{"formula": "cubic LiPdAgIn", "sg": "F-43m, cubic", "case": "(110) face, 4.5 Å film", "xc": "PBE", "DOS within ~0.2 eV of E_F [states/eV per atom]": 0.313}
{"formula": "monoclinic TaSnS₃Se", "sg": "Pm, monoclinic", "case": "two-dimensional (2D) nanosheet, 1 layer", "xc": "optB88-vdW", "DOS within ~0.2 eV of E_F [states/eV per atom]": 0.350}
{"formula": "monoclinic ZrSe₃", "sg": "P2₁/m, monoclinic", "case": "two-dimensional (2D) nanosheet, 2 layers", "xc": "PBE", "remark": "doubtful", "DOS within ~0.2 eV of E_F [states/eV per atom]": 0.083}
{"formula": "fcc Ca", "sg": "Fm-3m, cubic", "xc": "PBE+D3(BJ)", "DOS within ~0.2 eV of E_F [states/eV per atom]": 1.279, "mean Fermi velocity ⟨v_F⟩ [10⁵ m/s]": 3.622}
{"formula": "orthorhombic TiVSi₄", "sg": "F222, orthorhombic", "case": "(110) face, 8.1 Å film", "xc": "PBE", "DOS within ~0.2 eV of E_F [states/eV per atom]": 0.667}
{"formula": "bcc Fe", "case": "(111) face, 9.8 Å film", "xc": "PW91", "DOS within ~0.2 eV of E_F [states/eV per atom]": 1.069, "spin polarization ratio near the Fermi energy [%]": -26.48, "highest spin magnetic moment among all atomic sites [μB]": 3.101}
{"formula": "In", "sg": "Im-3m", "case": "(110) surface, 13.5 Å film", "xc": "optB88-vdW", "remark": "doubtful", "DOS within ~0.2 eV of E_F [states/eV per atom]": 0.553}
{"formula": "trigonal RuCo₂", "sg": "P-3m1, trigonal", "case": "(0001) face, 18.7 Å film", "xc": "PBE", "DOS within ~0.2 eV of E_F [states/eV per atom]": 1.518, "spin polarization ratio near the Fermi energy [%]": -20.61, "highest spin magnetic moment among all atomic sites [μB]": 1.618}
{"formula": "orthorhombic Ti₃CN₂", "sg": "Immm, orthorhombic", "case": "(001) face, 4.5 Å film", "xc": "PBE", "DOS within ~0.2 eV of E_F [states/eV per atom]": 0.330}
{"formula": "D022 ZrAl₃", "sg": "I4/mmm, tetragonal", "case": "(100) face, 4.0 Å film", "xc": "LDA", "DOS within ~0.2 eV of E_F [states/eV per atom]": 0.982}
{"formula": "monoclinic NiCu₅", "sg": "C2/m, monoclinic", "case": "(100) face, 18.4 Å film", "xc": "PBE", "DOS within ~0.2 eV of E_F [states/eV per atom]": 0.459}
{"formula": "orthorhombic CoFe", "sg": "Imma, orthorhombic", "case": "(001) face, 15.9 Å film", "xc": "PBE", "DOS within ~0.2 eV of E_F [states/eV per atom]": 0.767, "spin polarization ratio near the Fermi energy [%]": -56.81, "highest spin magnetic moment among all atomic sites [μB]": 2.815}
{"formula": "Au", "case": "(111) face, 9.6 Å film", "xc": "r2SCAN", "DOS within ~0.2 eV of E_F [states/eV per atom]": 0.294}
{"formula": "orthorhombic HfNb₂CN₂", "sg": "Immm, orthorhombic", "case": "(001) face, 18.8 Å film", "xc": "PBE", "DOS within ~0.2 eV of E_F [states/eV per atom]": 0.411}
{"formula": "rhombohedral HfZrCN", "sg": "R3m, rhombohedral", "xc": "PBE", "DOS within ~0.2 eV of E_F [states/eV per atom]": 0.234, "mean Fermi velocity ⟨v_F⟩ [10⁵ m/s]": 8.648}
{"formula": "orthorhombic TiGaSb", "sg": "Fdd2, orthorhombic", "case": "(100) face, 6.6 Å film", "xc": "PBE", "DOS within ~0.2 eV of E_F [states/eV per atom]": 0.886}